Calculated properties

| compound | space group | system | functional | remark | result |
|---|---|---|---|---|---|
| Zr3Pd4As4 | I-42m | - | PET-MAD-S 1.6 (machine-learned potential) | without LO-TO splitting | highest phonon wavenumber at q = 0 (without LO–TO splitting) 230 cm⁻¹ |
| Y3Sc2SiTe5 | C2/m | -1.6% biaxial strain parallel to (010) | LDA | - | calculated bandgap 0.00 eV |
| CuAgCdSiSe2Te2 | C2 | - | PET-OMat-S (machine-learned potential) | without LO-TO splitting | highest phonon wavenumber at q = 0 (without LO–TO splitting) 353 cm⁻¹ |
| TiAu2Al | P4/mmm | - | HSE06 | - | near-Fermi-level density of states (DOS, window half-width ≈ 0.2 eV) 0.376 states/eV per atom; spin polarisation of the electronic states near the Fermi level 10.32 %; maximum spin magnetic moment on a single atom 0.957 μB |
| AgAlHBr3 | P1 | - | PBEsol | - | directionally averaged hole effective mass (harmonic mean) 1.329 m_0 |
| HfTa2N | P4/nmm | - | PBEsol | - | lowest optical phonon frequency at Γ (imaginary shown as negative) 71.67 cm⁻¹ |
| SmPt2Zn2 | P4/mmm | - | mTASK | - | near-Fermi-level density of states (DOS, window half-width ≈ 0.2 eV) 1.246 states/eV per atom; spin polarisation of the electronic states near the Fermi level 79.58 % |
| LiTlTiF6 | P312 | +1.5% biaxial strain in the (0001) plane | HSE06+BSE | - | electron–hole binding energy of the lowest direct excitonic state 2.255 eV; excitation energy of the lowest-lying bright excitonic state 3.649 eV; refractive index at 589 nm including excitonic effects 1.769 |